First-principles data

Q: What does PBEsol give for Cs2MoOCl5 in I4mm?
A: The stiffness matrix element C33 is 18.74 GPa, the stiffness matrix element C44 is 7.29 GPa, the maximum site-projected spin moment is 0.443 μ_B, the ν (Hill average) is 0.272, the isotropic aggregate VP is 2.321 km s⁻¹ and the polycrystalline transverse sound velocity is 1.298 km s⁻¹.

Q: What does r2SCAN+D4 give for CaAl2As2 in R-3m?
A: The volume per atom is 23.1 Å^3/atom.

Q: What does PBEsol give for Os2S5 in C2/m?
A: The bulk modulus is 51 GPa.

Q: What does PBE0 give for Sr3VAsO8 in R3m (remark: doubtful: it includes the strain energy of another functional's geometry)?
A: The energy relative to the composition-weighted average of Sr3V2O8 and Sr3As2O8 in their R-3m forms is -0.269 meV per atom.